Calculations on the reaction Mo((CH3)3CN)2(N(CH3)2)2* → Mo((CH3)3CN)2(CH3NCH2)(N(CH3)2)* + H* on Mo(110) precovered with 3.4 C2H5 per nm² (1.75 nm² surface supercell) with harmonic transition-state theory on RPBE//rev-vdW-DF2 (remark: the layer rearranges into a higher form than its reference, and a lower one may exist; may be too fast, as any rise to the separated fragments isn't counted) yield a log10 of the reaction probability per collision from the gas (300 °C, if the layer doesn't block it) of -42.6.
Calculations on the dissociation of adsorbed Al(CH3)3 into adsorbed Al(CH3)2 and CH3 on mixed Al/Sc-terminated Al3Sc(111) precovered with 16.4 aluminum atoms per nm² (1.16 nm² surface supercell) with harmonic transition-state theory on optB88-vdW//rev-vdW-DF2 (remark: the same calculation in rev-vdW-DF2 missed its lab check on clean surfaces' barriers; the surface itself rearranges; only an estimate, as no saddle converged) yield a log10 of the reaction probability per collision from the gas (300 °C) of 0.0.
With harmonic transition-state theory on optB88-vdW//rev-vdW-DF2, we obtain for Al(C2H5)3* dissociation to Al(C2H5)2* and C2H5* on the Al-terminated θ-CuAl2(001) surface at a precoverage of 4.1 C2H5 nm⁻² (1.46 nm² surface supercell) (remark: the same calculation in rev-vdW-DF2 missed its lab check on clean surfaces' barriers; the layer rearranges into a higher form than its reference, and a lower one may exist; getting through the layer probably has a higher barrier; may be too fast, as any rise to the separated fragments isn't counted) a log10 of the reaction probability per collision from the gas (300 °C, if the layer doesn't block it) of -3.2.
Calculations on the reaction Ru(dmbd)(CO)3* → Ru(CH3C(CH)C(CH2)CH3)(CO)3* + H* on Ru(0001) precovered with 7.5 H per nm² (1.59 nm² cell, dmbd: 2,3-dimethylbutadiene) with harmonic transition-state theory on rev-vdW-DF2 (remark: this method missed its lab check on clean surfaces' barriers; DFT didn't follow the whole path; may be too fast, as any rise to the separated fragments isn't counted) yield a log10 of the reaction probability per collision from the gas (300 °C, if the layer doesn't block it) of 0.0.
With harmonic transition-state theory on RPBE//rev-vdW-DF2, we obtain for the reaction Ir(MeCp)(chd)* → Ir(chd)* + (MeCp)* on Ir(111) precovered with 1.2 (MeCp) per nm² (1.61 nm² cell, chd: 1,3-cyclohexadiene) (remark: the path may rise further; any barrier to entering the layer is left out; only an estimate, as no saddle converged; may be too fast, as any rise to the separated fragments isn't counted) a log10 of the reaction probability per collision from the gas (300 °C, if the layer doesn't block it) of -29.0.
Calculations on the reaction HCl* → Cl* + H* on Si-terminated tetragonal MoSi2(112) precovered with 3.2 Cl per nm² (1.24 nm² surface supercell) with harmonic transition-state theory on optB88-vdW//rev-vdW-DF2 (remark: the same calculation in rev-vdW-DF2 missed its lab check on clean surfaces' barriers; any barrier to entering the layer is left out) yield a log10 of the reaction probability per collision from the gas (300 °C, if the layer doesn't block it) of -1.7.
Calculations on the reaction RhCl(CO)2* → Rh(CO)2* + Cl* on Rh(111) precovered with 23.8 B per nm² (1.01 nm² cell) with harmonic transition-state theory on optB88-vdW//rev-vdW-DF2 (remark: the same calculation in rev-vdW-DF2 missed its lab check on clean surfaces' barriers; the layer has a lower arrangement that the search missed; the barrier may be too high, as the path starts above the reactants' lowest state; the saddle has no imaginary mode on a rigid slab; the surface itself rearranges; the layer rearranges into a lower form than its reference; may be too fast, as any rise to the separated fragments isn't counted) yield a log10 of the reaction probability per collision from the gas (300 °C) of 0.0.
Calculations on the reaction Ti(CH3CH(CH3)O)4* → Ti(CH3CH(CH3)O)3(CH3C(CH3)O)* + H* on Al-terminated Al3Ti(110) precovered with 5.9 CH3 per nm² (1.87 nm² surface supercell) with harmonic transition-state theory on rev-vdW-DF2 (remark: this method missed its lab check on clean surfaces' barriers; the barrier may be too low, as DFT didn't follow the whole path; may be too fast, as any rise to the separated fragments isn't counted) yield a log10 of the reaction probability per collision from the gas (300 °C, if the layer doesn't block it) of -19.4.